DFT results

We ran transition-state theory on r²SCAN+rVV10 on the reaction O-Fe(iPr-amd)* + H2 → O-FeH* + HiPr-amd (co-reactant's ligand exchange; following O-H* + Fe(iPr-amd)2 → O-Fe(iPr-amd)* + HiPr-amd; the grafted Fe is bonded to one O and one OH of the surface; iPr-amd = N,N'-diisopropylacetamidinato) on α-cristobalite SiO₂(101) with single silanols (one OH per surface Si) at 4.9 per nm² (1.63 nm² surface cell) (remark: this method missed its lab check on barriers; a lower path may exist; the products lie above the transition state) and found that its log10 of the rate of crossing the barrier in s⁻¹ (from the gas at 1 Torr, per free site, 100 °C) is -4.8, its log10 of the rate of crossing the barrier in s⁻¹ (from the gas at 1 Torr, per free site, 200 °C) is -3.0, its log10 of the rate of crossing the barrier in s⁻¹ (from the gas at 1 Torr, per free site, 300 °C) is -1.8 and its log10 of the rate of crossing the barrier in s⁻¹ (from the gas at 1 Torr, per free site, 400 °C) is -0.9.